Simulation summary

According to RPBE//rev-vdW-DF2, CH2CH* → CH2* + CH* on Al-terminated θ-CuAl2(001) (remark: not checked against measurements) has a reaction energy (each species adsorbed separately) of -0.37 eV. According to optB86b-vdW, a bilayer of α-In2Se3-type Ga2S3 (fourfold side down) on α-In2Se3-type Ga2S3 (fourfold side up) sliding from AcBbA BcCaB to AcBbA CaAbC stacking (sites lettered from the bottom, anions in capitals) (remark: not checked against measurements; sensitive to the choice of valence shells) has an energy of a shear domain wall (Frenkel-Kontorova model) of 0.668 eV/nm, an energy of a tensile domain wall (Frenkel-Kontorova model) of 1.220 eV/nm and a width of a tensile domain wall (Frenkel-Kontorova model) of 7.42 nm. At the DFT (PBEsol) level, Zr migration by the vacancy mechanism in Pt (Fm-3m) (path: the lowest for long-range travel, on Pt's site, paired with a vacancy of Pt) (remark: a rival form or path lies close; this method missed its lab check) shows a migration volume (positive if pressure raises the barrier) of 2.1 Å³, a slope of the migration barrier with tensile biaxial strain in the (111) plane (minimum over orientations) of -57 meV/%, a slope of the migration barrier with tensile biaxial strain in the (111) plane (maximum over orientations) of -2 meV/%, a slope of the migration barrier with tensile strain under uniaxial stress along [100] (minimum over orientations) of -98 meV/% and a slope of the migration barrier with tensile strain under uniaxial stress along [100] (maximum over orientations) of 39 meV/%. At the RPA@PBEsol//r2SCAN+rVV10 level, pyridine adsorbed on bare monoclinic ZrO2(-111) (coverage 0.75 per nm², intact) (remark: not checked against measurements) shows an adsorption energy (negative if bound) of -1.31 eV. At the PBEsol ΔSCF on r2SCAN geometries level, P on Si's site next to interstitial H in α-quartz SiO2 (P3221) (charge 0, atom: O with 1 P at 1.63 Å and 1 Si at 1.64 Å, 1.6 Å from the defect) (remark: such values missed their lab check) shows a core-level O 1s binding-energy shift (relative to the perfect crystal) of -0.01 eV. According to r2SCAN+rVV10, one H2O molecule in amorphous organosilicate dielectric (SiCOH) with a CH2 bridge fraction of 0.25 (model composition Si32C16O48H32) (at one cell's bottleneck, in a ring of 9 Si, 3 C and 6 O atoms, centred 0.74 Å from the nearest atom of the undisturbed glass, closest contact H to H 1.85 Å) (remark: the glass is a bond-switching model) has a length of the hop over the barrier of 6.2 Å, a largest net move of an atom of the glass in the hop over the barrier of 0.3 Å, a barrier of that single hop from its shallower side (at coarser settings) of 0.80 eV and a barrier of that single hop from its deeper side (at coarser settings) of 0.88 eV. According to PBEsol on HSE06 geometries, gallium at a substitutional site next to zinc at a substitutional site in Si (charge 0, spin 1/2, about Cs symmetry, nucleus: Si with 4 Si at 2.36 to 2.37 Å, 3.82 Å from the atom with the most spin, mean of 2 alike) (remark: probably depends on the cell's size) has a net spin on the atom (in its Voronoi cell) of 0.015 electrons. At the LAK with a full core hole on r2SCAN geometries level, an O atom (of a hydroxyl; neighbours Ga at 1.87 Å (which has 5 O), In at 2.10 Å (6 O); H at 0.995 Å; 1.0 Å from the defect) at interstitial H (charge +1; as a hydroxyl; nearest metals Ga at 2.3 Å, In at 2.6 Å, Ga at 2.6 Å, Zn at 2.7 Å and Ga at 2.9 Å) in InGaZnO4 with an amorphous structure (1 eV broadening, energy scale calibrated to ZnO's measured peak) (remark: not checked against measurements; a learned potential made the glass) shows a peak cross-section of the O K-edge absorption (the only peak) of 1.50 Mb. According to r2SCAN + spin-orbit coupling, TlTi2C MAX phase (r2SCAN structure) has a product ρλ of resistivity and mean free path (constant mean free path, along a) of 15.3 ×10⁻¹⁶ Ω m², a product ρλ of resistivity and mean free path (constant mean free path, along c) of 78.4 ×10⁻¹⁶ Ω m² and a product ρλ of resistivity and mean free path (constant mean free path, from the conductivity's mean over directions) of 21.0 ×10⁻¹⁶ Ω m². At the RPBE//r2SCAN+rVV10 level, the reaction RuO3(OH)* + H2 → RuHO3* + H2O on TiN(111), with a full layer of O in the places of the next N, and H on one O in three, carrying the product of O-H* + RuO4 → O* and (RuO4·H)* (0.93 nm² cell) (remark: not checked against measurements; a higher saddle may lie on the way; the reference surface relaxed to a lower form) shows a transition-state energy (relative to the separated reactants) of 0.66 eV. According to RPBE, Sn substituting for Si at the (110) twin boundary in MnP-type NiSi (one solute atom per 0.68 nm²) (remark: not checked against measurements) has a segregation energy from a substitutional site in bulk NiSi (negative if bound) (most stable site) of -0.11 eV. At the CCSD(T)//ωB97X-D3(BJ) level, the reaction C2F3Cl(g) + e⁻ → CFCl(g) + CF2⁻(g) (parent molecule: chlorotrifluoroethylene) (remark: not checked against measurements) shows a thermochemical threshold energy at 0 K of 3.30 eV. According to DFT (r2SCAN), silicon on the oxygen site in yttrium aluminum garnet (Al5Y3O12) has a distance from the Si atom to its nearest neighbour, O (charge 0) of 1.87 Å, a displacement of the Si atom from the lattice site (charge 0) of 0.70 Å, a distance from the Si atom to its nearest neighbour, Al (charge -1) of 2.17 Å, a displacement of the Si atom from the lattice site (charge -1) of 0.51 Å, a distance from the Si atom to its nearest neighbour, Al (charge -2) of 2.16 Å and a displacement of the Si atom from the lattice site (charge -2) of 0.55 Å. According to r2SCAN+rVV10, the ligand transfer F* + Si(CH3)4 → CH3* + SiF(CH3)3, which hands CH3 to a top Al atom (originally bonded to 2 O and 2 F) on amorphous Al2O3 with 7.2 F per nm² (1.11 nm² cell) (remark: one patch of a glass that a learned potential made; the product has a lower form; the surface is metastable, as it has a lower form) has a length of the new C-Al bond in the product of 1.94 Å. At the r2SCAN+rVV10 level, an N(Si)2 dangling-bond defect near the interfaces of Si3N4 with the polar faces of Al0.25Ga0.75N (3.3 Å into the amorphous Si3N4 from interface 2, the N face, (000-1), of Al0.25Ga0.75N against Si3N4, total charge 0, reaction: N• + H2 → N-H + H) (remark: one path at one site in one model; the released atom ends up bonded, not free; not checked against measurements) shows an energy of the final state relative to the neutral dangling bond alone and H2 in the gas of -0.84 eV and a reaction energy from separated reactants to separated products of 0.37 eV. According to rev-vdW-DF2//r2SCAN+rVV10, AlMe3 adsorbed on β-Si3N4(0001) with 6.0 OH and 6.0 NH per nm² (coverage 0.67 per nm², intact) (remark: not checked against measurements; the surface is metastable, as it has a lower form) has an adsorption energy (against half a free Al2Me6 molecule) of -0.54 eV.